Task: estimate the DFT (PBEsol) result for Ba<sub>2</sub>UZnO<sub>6</sub> in Fm-3m (ε<sub>biax</sub> = +3% in the (001) plane).
Answer: lowest optical phonon at the zone centre (negative if imaginary) -86.10 cm⁻¹, mean electronic relative permittivity 4.883 and long-wavelength refractive index (mean over directions) 2.210

Task: estimate the PET-MAD-S 1.6 (machine-learned potential) result for HfZrAg in P4/nmm.
Answer: lowest optical phonon at the zone centre (negative if imaginary) 71.63 cm⁻¹

Q: What does PET-OMat-S (machine-learned potential) give for Mo<sub>3</sub>Nb in Cmcm?
A: The lowest optical phonon at the zone centre (negative if imaginary) is 156.8 cm⁻¹.

Task: estimate the PET-OMat-S (machine-learned potential) result for Bi<sub>3</sub>Se<sub>2</sub>S<sub>2</sub> in C2/m.
Answer: lowest optical phonon at the zone centre (negative if imaginary) 37.19 cm⁻¹

Q: What does r2SCAN+D3(BJ) give for C<sub>28</sub>H<sub>14</sub>Cl<sub>2</sub>N<sub>4</sub> in P-1 (+2.25% (001) biaxial strain, out-of-plane dimension fixed)?
A: The lowest optical phonon at the zone centre (negative if imaginary) is 41.90 cm⁻¹.

Task: estimate the DFT (PBEsol) result for Ta<sub>4</sub>V<sub>5</sub> in P-3m1.
Answer: lowest optical phonon at the zone centre (negative if imaginary) 65.48 cm⁻¹

Q: What does PET-MAD-S 1.6 (machine-learned potential) give for Li<sub>4</sub>RhAg<sub>3</sub> in R-3m?
A: The lowest optical phonon at the zone centre (negative if imaginary) is 74.03 cm⁻¹.

Task: estimate the PET-MAD-S 1.6 (machine-learned potential) result for Ta<sub>2</sub>WAl in P4/mmm.
Answer: lowest optical phonon at the zone centre (negative if imaginary) 94.51 cm⁻¹

Task: estimate the SevenNet-0+D3(BJ) (machine-learned potential) result for Sr<sub>2</sub>Ca<sub>2</sub>SbBiO in I4mm.
Answer: lowest optical phonon at the zone centre (negative if imaginary) 51.81 cm⁻¹

Q: What does r2SCAN+rVV10 give for FeGe2C6P6 in P-31m?
A: The lowest optical phonon at the zone centre (negative if imaginary) is 21.57 cm⁻¹.

Q: What does DFT (PBEsol) give for Ba<sub>2</sub>YNbO<sub>6</sub> in Fm-3m?
A: The lowest optical phonon at the zone centre (negative if imaginary) is -103.2 cm⁻¹.

Task: estimate the DFT (PBEsol) result for Ba2Li2HfS5 in C2/m.
Answer: lowest optical phonon at the zone centre (negative if imaginary) 42.55 cm⁻¹

Task: estimate the CHGNet 0.3.0 (machine-learned potential) result for Nb<sub>2</sub>MoO<sub>8</sub> in Cmm2.
Answer: lowest optical phonon at the zone centre (negative if imaginary) -116.0 cm⁻¹

Q: What does r2SCAN meta-GGA give for Pt<sub>2</sub>Al<sub>3</sub> in P-3m1?
A: The lowest optical phonon at the zone centre (negative if imaginary) is 113.2 cm⁻¹.

Task: estimate the SevenNet-l3i5 (machine-learned potential) result for NbW2AlC2 in P63/mmc.
Answer: lowest optical phonon at the zone centre (negative if imaginary) 38.93 cm⁻¹

Task: estimate the PET-OMAD-S+D3(BJ) (machine-learned potential) result for C<sub>28</sub>H<sub>20</sub>F<sub>4</sub>N<sub>6</sub> in P2<sub>1</sub>/m.
Answer: lowest optical phonon at the zone centre (negative if imaginary) 12.31 cm⁻¹